DFT results

m-O2Zr, substitutional C impurity at the O site neighboring a substitutional Hf impurity at the Zr site, charge -1, spin 1/2, on the O site with 4 Zr at a mean 2.21 Å, about C1 symmetry, nucleus: O with 4 Zr at 2.14 to 2.28 Å, 2.69 Å from the atom with the most spin by r2SCAN on HSE06 geometries (remark: this charge is never the stable one) => quadrupole coupling eQVzz/h of ¹⁷O -0.78 MHz, net spin on the atom (in its Voronoi cell) 0.025 electrons
quartz (O2Si) in No. 154, substitutional C impurity at the O site neighboring an interstitial Li atom, charge 0, spin 1/2, about C1 symmetry, nucleus: O with 2 Si at 1.60 Å, 2.79 Å from the atom with the most spin by r2SCAN on HSE06 geometries => quadrupole coupling eQVzz/h of ¹⁷O -5.43 MHz, net spin on the atom (in its Voronoi cell) 0.020 electrons
zircon-type O4SiZr, substitutional F impurity at the O site neighboring a vacancy on the O sublattice, charge -2, spin 1/2, about Cs symmetry, nucleus: O with 1 Si at 1.62 Å and 2 Zr at 2.13 to 2.26 Å, 3.88 Å from the atom with the most spin, mean of 2 alike by r2SCAN on HSE06 geometries (remark: the sign means little, as η is near 1) => quadrupole coupling eQVzz/h of ¹⁷O -2.37 MHz
corundum (Al2O3), substitutional Tc impurity at the Al site, charge +1, spin 3/2, about C3 symmetry, nucleus: O with 3 Al at 1.86 to 2.01 Å and 1 Tc at 1.96 Å, 1.96 Å from the atom with the most spin, mean of 3 alike by PBEsol on HSE06 geometries (remark: the sign means little, as η is near 1) => quadrupole coupling eQVzz/h of ¹⁷O 2.40 MHz
MgO in No. 225, substitutional Ti impurity at the Mg site neighboring a vacancy on the Mg sublattice, charge -2, spin 1, about C2v symmetry, nucleus: O with 4 Mg at 1.98 to 2.06 Å and 1 Ti at 2.09 Å, 2.09 Å from the atom with the most spin, mean of 2 alike by r2SCAN on HSE06 geometries => quadrupole coupling eQVzz/h of ¹⁷O 0.85 MHz, net spin on the atom (in its Voronoi cell) 0.034 electrons
monoclinic HfO2, substitutional C impurity at the O site neighboring a substitutional La impurity at the Hf site, charge +2, spin 1/2, on the O site with 3 Hf at a mean 2.08 Å, about C1 symmetry, nucleus: O with 3 Hf at 2.05 to 2.21 Å and 1 La at 2.44 Å, 2.94 Å from the atom with the most spin by r2SCAN on HSE06 geometries => quadrupole coupling eQVzz/h of ¹⁷O 0.63 MHz, net spin on the atom (in its Voronoi cell) 0.028 electrons
ordered Hf0.5Zr0.5O2 in No. 7, substitutional Mg impurity at the Hf site neighboring a substitutional Ta impurity at the Hf site, polar orthorhombic phase, Hf and Zr in alternate (001) planes, charge 0, spin 1/2, about C1 symmetry, nucleus: O with 1 Hf at 2.06 Å and 2 Zr at 2.06 to 2.17 Å, 2.82 Å from the atom with the most spin by r2SCAN on HSE06 geometries => quadrupole coupling eQVzz/h of ¹⁷O -1.30 MHz, net spin on the atom (in its Voronoi cell) 0.024 electrons
GaInO4Zn in No. 10, substitutional N impurity at the O site neighboring a substitutional N impurity at the O site, Ga and Zn ordered in rows, charge +2, spin 1, on the O site with 2 Ga and 2 Zn at a mean 1.99 Å and the O site with 3 In and 1 Zn at a mean 2.12 Å, about C1 symmetry, nucleus: O with 2 Ga at 1.85 to 2.13 Å and 2 Zn at 2.03 to 2.04 Å, 4.04 Å from the atom with the most spin by r2SCAN on HSE06 geometries (remark: the ground state is unsure) => quadrupole coupling eQVzz/h of ¹⁷O -2.66 MHz, net spin on the atom (in its Voronoi cell) 0.014 electrons
zircon-type HfO4Si, substitutional P impurity at the Si site neighboring a substitutional Y impurity at the Hf site, charge +1, spin 1/2, about Cs symmetry, nucleus: O with 1 Si at 1.63 Å and 2 Hf at 2.13 to 2.26 Å, 2.7 Å from the atom with the most spin, mean of 2 alike by r2SCAN on HSE06 geometries => quadrupole coupling eQVzz/h of ¹⁷O -2.36 MHz, net spin on the atom (in its Voronoi cell) 0.052 electrons
beta-Ga2O3, substitutional Li impurity at the Ga site neighboring a substitutional Zr impurity at the Ga site, charge +1, spin 1, on the Ga site with 4 O at a mean 1.84 Å and the Ga site with 6 O at a mean 2.00 Å, about C1 symmetry, nucleus: O with 2 Ga at 1.89 to 2.01 Å and 1 Li at 1.92 Å, 2.99 Å from the atom with the most spin by r2SCAN on HSE06 geometries => quadrupole coupling eQVzz/h of ¹⁷O -11.1 MHz, net spin on the atom (in its Voronoi cell) 0.762 electrons
C in No. 227, substitutional Ge dopant neighboring a substitutional O dopant, charge -1, spin 1/2, about C1 symmetry, nucleus: O with 1 C at 1.31 Å and 1 Ge at 1.71 Å, part of the defect, 1.88 Å from the atom with the most spin by r2SCAN on HSE06 geometries (remark: the sign means little, as η is near 1) => quadrupole coupling eQVzz/h of ¹⁷O -9.09 MHz
wurtzite OZn, substitutional S impurity at the O site, charge +1, spin 1/2, about C1 symmetry, nucleus: O with 4 Zn at 1.96 to 1.98 Å, 3.24 Å from the atom with the most spin by DD-PBE0 on HSE06 geometries (remark: this charge is never the stable one; not fully relaxed; probably depends on the cell's size; sensitive to the k-mesh) => quadrupole coupling eQVzz/h of ¹⁷O -1.04 MHz, net spin on the atom (in its Voronoi cell) 0.031 electrons